CrZrO3 (Pnma)
functional: HSEsol
remark: not the ground state
theoretical band gap: 2.02 eV